InAlPAs in P3m1, neutral vacant aluminum site, 36-atom cell, from the pure elements | PBE (remark: doubtful) | defect formation energy 3.63 eV